At the HSE06 level, Zn3Mg3S2Se4 (Cm) shows a calculated band gap E_g of 3.01 eV.
According to DD-r2SCANH, TiZr2S3H3Cl3 (Cm) has a calculated minimum direct band gap of 2.749 eV.